First-principles data

Task: estimate the r²SCAN+D3(BJ) result for Mo2SSe3 (P3m1) (+1.5% biaxial strain parallel to (0001)) (remark: without LO-TO splitting).
Answer: highest Γ-point phonon frequency 432 cm^-1